Calculated properties

Calculations on Ti substitution for Si at the Si-terminated CoSi₂(111) ∥ bilayer graphene CSL interface (substituting for Si 4.6 Å from the interface plane, one solute atom per 1.10 nm², matched at 3:7 surface cells, rotated by 10.9°, graphene strained by 0.1% and 0.1%) with r2SCAN+rVV10 (remark: not checked against measurements; an idealized interface, with no sites tried inside the graphene) yield an E_seg vs. substitutional solute in bulk CoSi₂ (E_seg < 0: segregation favored) of -0.21 eV.